First-principles data

CoNi9Rh2 (P4/mmm) | r2SCAN meta-GGA (remark: metallic, and in good metals electrons carry most of the heat) | bulk over shear modulus: 2.16 | longitudinal sound speed: 6.05 km/s | transverse sound speed: 3.24 km/s | mean sound speed: 3.61 km/s | Debye temperature: 480 K | minimum lattice thermal conductivity: 1.4 W/(m K)
CsTl2MnCl5 (I4/mcm) | r²SCAN+U+rVV10 shifted to the HSE06 gap | refractive index at long wavelengths: 1.91 | electronic permittivity: 3.64 | refractive index at 589 nm: 1.96 | birefringence at long wavelengths: 0.027 | birefringence at 589 nm: 0.033 | Abbe number: 25
SrMn7N10 (Pc) | r2SCAN meta-GGA | states at the Fermi level per eV per atom of its element (Sr 4d): 0.023 | states at the Fermi level per eV per atom of its element (Mn 3d): 0.27 | states at the Fermi level per eV per atom of its element (N 2p): 0.090
C3H11NO7P2Zn (P-1) | r²SCAN+rVV10 | nearest neighbours (H–O): 0.99 Å | nearest neighbours (N–H): 1.05 Å | nearest neighbours (H–C): 1.09 Å | nearest neighbours (P–O): 1.51 Å | nearest neighbours (Zn–O): 1.91 Å